## rhombohedral ordered Sn2.5Si0.5N4 in R-3m
DFT-PBEsol results
volume: 12.3 Å³ per atom